{"formula": "SnGeSSe₃", "sg": "C2/m", "case": "neutral antisite Sn on the S sublattice (SnS), 24-atom supercell", "xc": "r2SCAN+D3(BJ)", "mean outward shift of the defect site's first shell of neighbours [Å]": 0.080, "largest shift of a host atom [Å]": 0.430}